compound & space group & system & functional & remark & result \\
\hline
gas-phase electron-impact dissociative ionization Y(NH$_2$) + e⁻ → Y⁺ + NH$_2$ + 2e⁻ & - & - & PBE0-D3(BJ)//ωB97X-D3(BJ) & not checked against measurements; a ground state's spin is unsure & 0 K thermochemical limit for the reaction 10.39 eV \\
the gas-phase dissociative ionization e⁻ + C3H8 → C2H5⁺ + CH3 + 2 e⁻ & - & parent molecule: propane & B2GP-PLYP-D3(BJ)//ωB97X-D3(BJ) & this method's mean absolute error is over its lab check's limit & 0 K thermochemical limit for the reaction 11.74 eV \\
dissociation of adsorbed SiH$_2$ into adsorbed SiH and H on Mo(111) & - & - & optB88-vdW//rev-vdW-DF2 & the same calculation in rev-vdW-DF2 missed its lab check & forward barrier E$_a$,fwd, referenced to the adsorbed reactant 0.12 eV \\
gaseous Co(SiCl3) & - & name: (trichlorosilyl)cobalt & ωB97M-V//ωB97X-D3(BJ) & not checked against measurements; a ground state's spin is unsure & ionization energy (adiabatic, cation rearranged) 7.99 eV; adiabatic electron affinity E$_{ea}$ 1.51 eV; VDE of the anion 1.71 eV \\
Be$_5$Sc & P6/mmm & r2SCAN lattice parameters and atomic positions & PBEsol + Boltzmann transport with a constant mean free path & not checked against measurements & orbital MR (B ⊥ I, Bλ = 100 T nm, three-axis average) 1.6 %; orbital MR (B ⊥ I, Bλ = 1000 T nm, three-axis average) 34 %; ordinary (orbital) longitudinal magnetoresistance averaged over three axes at a field–mean-free-path product of 100 T nm 0.63 %; ordinary (orbital) longitudinal magnetoresistance averaged over three axes at a field–mean-free-path product of 1000 T nm 15 % \\
bixbyite In$_2$O$_3$ & Ia$\bar{3}$ & point defect Cl$_{i}$, under the most favourable growth conditions for the dopant, Δμ_Cl = -1.2 eV relative to the elemental phase & r2SCAN with HSE06 band edges & a lower state may be missing; not checked against measurements & defect formation energy ΔH$_D$,q (q = +2, E$_F$ = E$_V$) 2.73 eV; defect formation energy ΔH$_D$,q (q = +1, E$_F$ = E$_V$) 3.19 eV; defect formation energy ΔH$_D$,q (q = 0, E$_F$ = E$_V$) 4.93 eV; defect formation energy ΔH$_D$,q (q = -1, E$_F$ = E$_V$) 6.77 eV; defect formation enthalpy with the Fermi energy at midgap 4.50 eV \\
In$_4$IrBa & Pmma & relaxed using the r2SCAN functional, b the shortest axis and a the longest & DFT (r2SCAN) & - & ballistic conductance per unit area across the (111) plane 0.295 ×10¹⁵ S/m² \\
Si at the Cu/β-Si$_3$N$_4$ coincidence phase boundary, (111) plane of Cu against (0001) plane of β-Si$_3$N$_4$ & - & on the most loosely packed Cu site, 0.50 nm²/solute, 9:1 matched surface cells, rotated 0°, Si$_3$N$_4$ strained by -0.3%/-0.3% & DFT (r2SCAN) & not checked against measurements; an idealized interface, with no sites tried inside the Si3N4 & energy change on moving the solute from a substitutional site in bulk Cu to the segregation site -0.14 eV \\